Crystal	Symmetry	System	Functional	Remark	Mo–Te nearest-neighbour bond length for charge +3 [Å]	Mo–Te nearest-neighbour bond length for charge +2 [Å]
BiSbTe$_3$	P2/m	interstitial molybdenum, an ordered alloy	DD-RSH-CAM	this charge state isn't settled	2.81	2.86